First-principles data

compound, space group, case, method, result
HgSiO3, R-3c, -, TM, electron effective mass 0.26 electron masses
Ga2SiSe, I-42d, -, r2SCAN meta-GGA, elastic constant C33 103.8 GPa; elastic constant C44 47.68 GPa; Poisson's ratio (Hill average) 0.253; longitudinal speed of sound in a polycrystal 5.112 km/s; transverse speed of sound in a polycrystal 2.940 km/s; elastic Debye temperature 341.2 K
MgAl2O4, Cmcm, "Ag substituting for Al, 1 in 12", PET-OMat-S (machine-learned potential), substitution energy 8.95 eV
Y8Zn4Ge4AsN15, Cm, -, HSE06 hybrid DFT, calculated widest gap near the Fermi level 1.966 eV; calculated gap between filled and empty levels 1.966 eV
MgYPt4Al2, R-3m, "(11-20) slab, 6.4 Å film", r2SCAN meta-GGA, work function 4.22 eV
Ag2PbBr4, C2/m, "(110) slab, 8.5 Å film", r2SCAN meta-GGA, electron affinity 3.27 eV
Ti3TaIn2C2, P3m1, -, HSE06 hybrid DFT, density of states within about 0.2 eV of the Fermi level 0.257 states/eV per atom
Ti3WAl2, P4/mmm, "Re at the W position, 1 in 4", DFT-LDA, density of states within about 0.4 eV of the Fermi level 0.751 states/eV per atom